When the transition state of the gas-phase protolysis SiH(CH3)2(OCH3) + CH3OH → SiH(CH3)(OCH3)2 + CH4 (singlet path) is calculated with ωB97X-D3(BJ), the magnitude of the imaginary frequency is 1023 cm-1 and the total Hirshfeld charge on the first reactant's atoms is -0.15 e.
We ran PBE0-D3(BJ)//ωB97X-D3(BJ) on the gas-phase dissociative ionization e⁻ + Pd(OH)(dmap) → Pd(dmap)⁺ + OH + 2 e⁻ (dmap: 1-dimethylamino-2-propoxo) (remark: not checked against measurements) and found that its thermochemical threshold energy at 0 K is 9.55 eV.
When the band of the O-H stretch of weakly hydrogen-bonded OH bonded to two La (one mode per cell) at the reacting site before the step O-H* + MoO2Cl2 → O-MoO2Cl* + HCl on hydroxylated hexagonal La2O3(0001) surface with 10.0 OH/nm² (1.2 nm² cell) is calculated with r2SCAN+rVV10 (remark: not checked against measurements; one of several forms of this termination), the infrared intensity (per cell, field normal to the surface) is 0.1 km/mol.
We ran DD-r2SCAN on H at an interstitial site adjacent to Si incorporated on the Al sublattice (H(i)–Si(Al)) in sapphire (aluminium oxide) (net spin 1 μB at charge +1 and 0 μB at charge 0, in a metastable form at charge 0) (remark: one charge is never the lowest (negative U)) and found that its transition level above valence band (+1/0) is 5.64 eV and its transition level below conduction band (+1/0) is 4.51 eV.
We ran r2SCAN+rVV10 on the band of the torsion of OH bonded to Si (mixed with the bend of OH bonded to Hf; the lower in wavenumber of 2 such; one mode per cell) at the reacting site after the step Hf-O-H* + GaMe3 → Hf-O-GaMe2* + CH4 (earlier: HfCl4 binds at O-H and loses Cl as HCl, then H2O replaces the grafted group's Cl with OH, releasing HCl (three times)) on α-cristobalite SiO2(101) with 4.9 single silanols per nm² (1.6 nm² cell) (remark: such values missed their lab check in r2SCAN+rVV10; the product may have lower forms) and found that its harmonic wavenumber is 782 cm-1.
We ran DFT-LDA on CdI2-type CaBr2 antiparallel bilayer on the sliding pathway from AbC AcB to AbC BaC (sites lettered from the bottom, anions in capitals) (remark: not checked against measurements; the LDA lacks long-range dispersion) and found that its interlayer binding energy is 6.86 meV/Å².
We ran HSE on Mg incorporated on the Ga sublattice adjacent to Al incorporated on the Ga sublattice (Mg(Ga)–Al(Ga)) in β-gallia in C2/m (charge 0, spin 1/2, on the Ga site with 6 O at a mean 2.00 Å and the Ga site with 6 O at a mean 2.00 Å, about C1 symmetry, nucleus: O with 2 Ga at 1.86 Å and 1 Al at 1.88 Å, 2.65 Å from the atom with the most spin) and found that its principal ¹⁷O hyperfine value (smallest in size) is -0.17 MHz, its principal ¹⁷O hyperfine value (middle in size) is -0.40 MHz, its principal ¹⁷O hyperfine value (largest in size) is -26.7 MHz and its core-polarization part of the isotropic ¹⁷O hyperfine coupling is 7.14 MHz.
When an isolated slab with 6 metal-atom layers built from bulk ferroelectric Pca21 Hf0.5Zr0.5O2 in the (001) orientation (polar axis c, Hf and Zr in alternate planes, 1×2 cell, with 2 × (OH⁻ added on the positive face and H⁺ added on the negative face), doped with 1 Mg for Hf and 1 O vacancy per 53 Å² cell, dopants in the outermost cation layer at the polarization's negative face) is calculated with PBEsol on r2SCAN+rVV10 geometries (remark: not checked against measurements; includes a lasting rearrangement of the host; sensitive to the arrangement of H), the change on doping in the vacuum-level step (polarization's positive face minus polarization's negative face) is 0.06 eV.
We ran r2SCAN+rVV10 on the etch step (*N)2Si(OH)2 + H2O(g) + NH3(g) → (*N)Si(OH)3 + *NH + NH3(g) (H2O breaking the Si-N back bond, with NH3 as the proton's relay; once the site has reacted with 1 H2O; the site also has a dative bond to *NH2) on β-Si3N4(0001) with 6.0 × 10^14 cm⁻² NH2 and 6.0 × 10^14 cm⁻² NH (1.50 nm² cell) (remark: other bonds change too) and found that its zero-point correction to the reaction energy (from the separated reactants to the separated products) is 0.07 eV.
We ran rev-vdW-DF2 on Hf(NH2)(HI)I adsorbed on HfN(100) exposing both Hf and N atoms (remark: this method missed its lab check; some starts fell apart, so it may be short-lived) and found that its formation energy (against Hf(s), HI(g), NH3(g) and H2(g)) is -3.74 eV.
We ran r2SCAN+rVV10 on rev-vdW-DF2 geometries on an ordered monolayer of the thiol C11H24OS (R-SH → RS* + H*, R = 11-hydroxyundecyl, H* on a surface anion) on clean AlN(10-10) surface (3.24 molecules per nm², 1 per cell) (remark: not checked against measurements) and found that its reaction energy per molecule (from the uncoated surface and the gas, negative if favourable) is -4.04 eV.
We ran r²SCAN on Au incorporated on the Zr sublattice (Au(Zr)) in monoclinic zirconium oxide (net spin 1 μB at charge +2 and 0 μB at charge +1, in a metastable form at charge +1) (remark: one charge would lose its carrier to a band; from an extrapolated curve; such values missed their lab check) and found that its relaxation energy (charge +2, from the geometry of charge +1) is 0.73 eV and its Huang Rhys factor (charge +2, from the geometry of charge +1) is 19.
We ran rev-vdW-DF2 with HSE06 band edges on Mn at an interstitial site (Mn(i)) in tetragonal lead titanium oxide in P4mm (with the pure elements as reservoirs) (remark: a lower state may be missing; not checked against measurements) and found that its formation energy with Fermi level in mid gap is 0.22 eV and its most stable charge with Fermi level in mid gap is 2 e.
We ran r2SCAN+rVV10//rev-vdW-DF2 on the reaction Ni(CO)4* → Ni(CO)3* + CO* on Ni/Si-terminated NiSi(111) precovered with 2.6 N(CH3)2 per nm² (1.16 nm² cell) (remark: the same calculation in rev-vdW-DF2 missed its lab check on clean surfaces' barriers; the layer rearranges into a higher form than its reference, and a lower one may exist; any barrier to entering the layer is left out) and found that its energy of the transition state relative to the gas-phase reactant is -0.27 eV.
We ran r²SCAN on calcium and tin co-doped zinc blende GaN, 4.17 at.% Ca and 4.17 at.% Sn on the cation sublattice (stress-free, one quasi-random Ga44Ca2Sn2N48 cell) (remark: not checked against measurements) and found that its lattice constant a is 4.548 Å.
When Mn at an interstitial site adjacent to a substitutional Ga dopant (Mn(i)–Ga(Si)) in diamond cubic elemental silicon (charge +1, spin 5/2, about C3v symmetry, nucleus: Si with 3 Si at 2.35 to 2.40 Å, 1 Ga at 2.49 Å and 1 Mn at 2.71 Å, 2.71 Å from the atom with the most spin, mean of 3 alike) is calculated with HSE (remark: the isotropic part lacks core polarization), the principal ²⁹Si hyperfine value (smallest in size) is -3.59 MHz, the principal ²⁹Si hyperfine value (middle in size) is -4.14 MHz and the principal ²⁹Si hyperfine value (largest in size) is -8.62 MHz.
When the gas-phase oxidative addition Rh(hfac)(CO)2 + H2O → RhH(hfac)(OH)(CO)2 (hfac: hexafluoroacetylacetonate) is calculated with ωB97X-D3(BJ), the Hirshfeld charge on the Rh in the product is 0.45 e.
We ran rev-vdW-DF2 on the reaction CH3NH* → CH3* + NH* on Al-terminated Ni2Al3(10-11) (remark: this method missed its lab check) and found that its activation barrier from the adsorbed reactant is 2.20 eV.
We ran HSE on Cr incorporated on the Ti sublattice (Cr(Ti)) in tetragonal strontium titanium oxide in I4/mcm (net spin 2 μB at charge 0 and 3 μB at charge -1) (remark: depends on the cell's size; may include a distortion of the host itself; such energies were too low in their lab check) and found that its vertical emission energy if radiative (electron capture at charge 0) is 0.85 eV, its vertical photoionization energy (electron release from charge -1) is 3.10 eV, its vertical emission energy if radiative (hole capture at charge -1) is 0.25 eV and its vertical photoionization energy (hole release from charge 0) is 2.50 eV.
We ran rev-vdW-DF2 on SiH3N(CH3)2(ads) → N(CH3)2(ads) + SiH3(ads) on the Si-terminated (10-12) surface of TaSi2 at a CH3O precoverage of 7.9 nm⁻² (1.53 nm² cell) (remark: this method missed its lab check on clean surfaces' barriers; the surface itself rearranges; the layer rearranges into a lower form than its reference; an adsorbed state may be short-lived; it may split as it lands; the layer has a lower arrangement that the search missed; counts from the reactant's rearranged layer; the top may be too high, as its layer is in a higher form than the reactant's; the search may have missed a lower arrangement of the layer; may include a further rebuilding of the surface; only an estimate, as no saddle converged) and found that its activation barrier from the adsorbed reactant is 1.33 eV.
We ran r2SCAN+rVV10 on the band of the bend of CH bonded to two C and Co (the 6th highest in wavenumber of 6 such; 5 modes per cell) at the reacting site after the step CoCp(CO)2 → Co(C5H5)(CO)* + CO* on Mo(110) (clean) (1.1 nm² cell) (remark: such values missed their lab check in r2SCAN+rVV10; the product may have lower forms) and found that its harmonic wavenumber of the band's lowest mode is 818 cm-1 and its harmonic wavenumber of the band's highest mode is 853 cm-1.
We ran GGA-PBEsol on Ni at the Σ7 (0001) twist GB in hcp Ru (one solute atom per 1.33 nm²) (remark: the same calculation in r2SCAN missed its lab check) and found that its segregation energy from a substitutional site in bulk Ru (negative if bound) (most stable site) is -0.39 eV.
When an H on metal at interstitial H (charge -1) in amorphous indium zinc oxide with an atomic In:Zn ratio of 1:5 is calculated with r²SCAN (remark: such values missed their lab check, which had only other elements; a learned potential made the glass; some sites aren't minima in HSE06; some sites include a lasting rearrangement of the glass; most sites probably have a lower form), the size of the quadrupole coupling C_Q of ²H (mean over 24 sites) is 0.058 MHz, the size of the quadrupole coupling C_Q of ²H (lowest of 24 sites) is 0.045 MHz, the size of the quadrupole coupling C_Q of ²H (highest of 24 sites) is 0.077 MHz, the scatter (1σ) of the size of the quadrupole coupling C_Q of ²H (over 24 sites) is 0.010 MHz, the size of the quadrupole coupling C_Q of ²H (mean over the 4 sites where it's bonded to 1 In and 1 Zn) is 0.058 MHz and the size of the quadrupole coupling C_Q of ²H (mean over the 12 sites where it's bonded to 2 Zn) is 0.058 MHz.
We ran harmonic transition-state theory on RPBE//rev-vdW-DF2 on the elementary step SiH2Cl2* → SiHCl2* + H* on the Si-precovered (7.6 per nm²) Si-terminated IrSi(011) surface, axes b < a < c (1.57 nm² cell) and found that its log10 of the reaction probability per collision from the gas (300 °C) is -8.7.